Calculated properties

bare Pnma-NiSi(010) (shortest cell edge along b), Mg atom (bonded to 5 C, and to 2 Ni and Si of the surface) of adsorbed MgCp2 (with a ligand detached from its metal), adsorbate coverage of 0.89 per nm² by r2SCAN ΔSCF on r2SCAN+rVV10 geometries (remark: not checked against measurements; the thin slab distorts; the surface is metastable, as it has a lower form; partly dissociated, with a bond stretched by over 18%; at best metastable, as a reacted form is lower) => core-level Mg 2p3/2 binding-energy shift (relative to Mg bonded to 10 C in gaseous MgCp2, after adding the adsorbate-free surface's work function) -1.44 eV, initial-state part of the Mg 2p3/2 shift (relative to Mg bonded to 10 C in gaseous MgCp2, after adding the adsorbate-free surface's work function) 1.14 eV, final-state (screening) part of the Mg 2p3/2 shift (relative to Mg bonded to 10 C in gaseous MgCp2, after adding the adsorbate-free surface's work function) -2.58 eV
In-Ga-Zn oxide (amorphous, 1:3:2 metal atomic ratio), O atom (bonded to 2 Ga and 1 Zn at 1.84 to 2.01 Å), no defects, quench #6 by LAK on r2SCAN geometries (remark: such values missed their lab check; a learned potential made the glass) => C_Q(¹⁷O) 5.11 MHz
Ge–Ge bond scission by OH⁻ in water for the germanium model cluster Ge(GeH3)(OH)2–GeH3, no extra explicit H2O, [etchant] = 1 M, associative mechanism by r2SCAN-D4/SMD//B3LYP-D4 (remark: this method missed its lab check; the change with temperature is unreliable; with so few waters the barrier may be far off; ωB97M-V's barriers for Ge and SiGe are far above those from measured etch rates) => lg(k/s⁻¹) per bond from Eyring theory at 80 °C and c(etchant) = 1 mol/L 6.5
zinc-blende gallium phosphide (space group F-43m, cubic), O–S complex (OP–SP), charge +1, spin 1/2, about Cs symmetry, nucleus: O with 3 Ga at 2.00 to 2.01 Å, part of the defect, 2.84 Å from the atom with the most spin by HSE06 (remark: this charge is never the stable one) => ¹⁷O A_iso -135 MHz, axial component of the ¹⁷O hyperfine tensor, (A∥ − A_iso)/2 -9.30 MHz, ¹⁷O C_Q 6.50 MHz, electric field gradient asymmetry parameter 0.01, N↑ − N↓ in the atom's Voronoi cell 0.099 electrons, s-orbital spin population in the atom's PAW sphere 0.015 electrons
tetragonal iron platinum (space group P4/mmm, tetragonal), cleavage fracture on (001) planes, Strukturbericht L1_0, initial layer spacing d = 1.86 Å across the cut, half-crystals ending in Fe and Pt respectively by PBEsol => traction at a rigid opening displacement of 1.4 Å 20.0 GPa, traction at a rigid opening displacement of 1.9 Å 10.7 GPa, traction at a rigid opening displacement of 2.6 Å 3.79 GPa, traction at a rigid opening displacement of 3.6 Å 0.61 GPa
In-Ga-Zn oxide (amorphous, 5:1:6 metal atomic ratio), O atom (bonded to 1 In, 1 Ga and 2 Zn; 3.52 Å from the defect) at interstitial H (charge -1; as a hydroxyl; nearest metals In at 2.7 Å, Zn at 2.7 Å, Ga at 2.8 Å, Zn at 2.8 Å and Zn at 3.3 Å) by r2SCAN (remark: not checked against measurements; a learned potential made the glass; it may ionize in a larger cell; metals trap two of the electrons, and in HSE06 such forms are almost never as stable as charge +1; without the cell's charged background, about 0.2 eV higher per unit of positive charge; with the core hole its sign may differ) => O 1s binding energy shift in the initial-state approximation, relative to the O mean in the pristine film 0.22 eV, defect-induced initial-state shift in the O 1s binding energy of the same atom -0.15 eV
splitting of adsorbed H2 into 2 adsorbed hydrogen atoms on the molybdenum (321) surface carrying 9.0 CO species per square nanometer, A = 1.11 nm² by optB88-vdW//rev-vdW-DF2 (remark: the same calculation in rev-vdW-DF2 missed its lab check on clean surfaces' barriers; the layer has a lower arrangement that the search missed; the search may have missed a lower arrangement of the layer) => forward barrier E_a,fwd, referenced to the adsorbed reactant 0.40 eV, transition-state energy referenced to the vapor-phase reactant 0.14 eV, transition-state destabilization relative to the clean surface, both energies referenced to the gas (positive = less stable) 0.49 eV
(Ga, Gd)-codoped w-AlN with Ga on 12.5% and Gd on 12.5% of cation sites, fully relaxed, one Al36Ga6Gd6N48 SQS, lowest unconstrained polarization switching pathway found for 48 f.u. by HSE06 on r2SCAN+rVV10 geometries (remark: not checked against measurements) => energy barrier to polarisation reversal, ΔE_b 62.7 meV per formula unit
amorphous In-Zn mixed oxide with a molar In-to-Zn ratio of 1:5, O atom (bonded to 1 In and 3 Zn; 3.59 Å from the defect) at an O vacancy holding one H (charge -1; as H on metal; the missing O was bonded to 2 In and 2 Zn; nearest metals Zn at 1.8 Å, Zn at 2.0 Å, In at 2.3 Å, In at 2.7 Å and Zn at 3.4 Å) by r2SCAN (remark: not checked against measurements; a learned potential made the glass; it may ionize in a larger cell; metals trap two of the electrons, and in HSE06 such forms are almost never as stable as charge +1; without the cell's charged background, about 0.2 eV higher per unit of positive charge; with the core hole its sign may differ) => O 1s binding energy shift in the initial-state approximation, relative to the O mean in the pristine film -0.08 eV, defect-induced initial-state shift in the O 1s binding energy of the same atom -0.01 eV
amorphous Ga-Zn oxide (Ga:Zn = 1:2), O atom (bonded to 2 Ga and 1 Zn; 2.97 Å from the defect) at interstitial H (charge -1; as a hydroxyl; nearest metals Zn at 2.5 Å, Ga at 2.5 Å, Zn at 2.6 Å, Ga at 2.7 Å and Zn at 2.8 Å) by r2SCAN (remark: not checked against measurements; a learned potential made the glass; it may ionize in a larger cell; metals trap two of the electrons, and in HSE06 such forms are almost never as stable as charge +1; without the cell's charged background, about 0.2 eV higher per unit of positive charge; with the core hole its sign may differ) => O 1s binding energy shift in the initial-state approximation, relative to the O mean in the pristine film -0.24 eV, defect-induced initial-state shift in the O 1s binding energy of the same atom -0.69 eV
reaction chd* → cyclo[CH2CHCHCHCHCH]* + H* on Ru(0001) precovered with 1.9 (Cp) per nm², 1.59 nm² cell, chd: 1,3-cyclohexadiene by rev-vdW-DF2 (remark: this method missed its lab check on clean surfaces' barriers) => forward barrier E_a,fwd, referenced to the adsorbed reactant 0.10 eV
Pt substituting for Nb in amorphous NbN, averaged over sites by RPBE on r2SCAN geometries (remark: not checked against measurements; a learned potential made the glass) => substitution energy relative to bulk Pt and bulk Nb 2.04 eV